Q: What does HSE06 give for a Ta-on-Nb substitution (Ta_Nb) in Hf₂NbSb (No. 123) (1 out of 8)?
A: The substitution energy is 0.24 eV.

Q: What does PBEsol+D3(BJ) give for the (100) surface of K2MgSnTe4 (I-42m) (17.1 Å film)?
A: The valence band maximum below the vacuum level is 5.51 eV.

Q: What does LDA give for a neutral Nb vacancy (V_Nb) in lacunar spinel Nb₄GaS₈ (26 atoms per supercell)?
A: The electronic density of states near the Fermi level (within about 0.4 eV) is 0.484 states/eV per atom.

Q: What does r²SCAN give for an As-on-Ga substitution (As_Ga) in MgPt₅Ga (No. 123) (1 out of 4)?
A: The substitution energy is -0.06 eV.

Task: estimate the r²SCAN result for a neutral B self-interstitial (Bᵢ) in AlBN₂ (No. 115) (32 atoms per supercell, pure elements as reference).
Answer: formation energy E_f 7.15 eV

Q: What does PET-OMAD-S (machine-learned potential) give for Ti₂PtCuAl₂ (No. 187)?
A: The heat of formation is -0.61 eV per atom.

Task: estimate the rev-vdW-DF2 result for SnGeHf₂Br₁₂ (No. 12) (remark: doubtful).
Answer: electron effective mass m* 0.58 mₑ

Q: What does r²SCAN give for the (110) surface plane of Y₂NiF₈ (No. 12) (11.0 Å thick layer)?
A: The γ_surf is 1.13 J m-2.